{"formula": "C10H4F4O2", "sg": "P-1", "xc": "HSE", "theoretical min. direct gap [eV]": 5.11, "theoretical E_g (with SOC) [eV]": 5.11}
{"formula": "Ga2IrRhLa", "sg": "I-4m2", "case": "Ir-193 Mossbauer data", "xc": "r²SCAN", "chemical isomer shift of Ir relative to iridium metal [mm/s]": -0.04}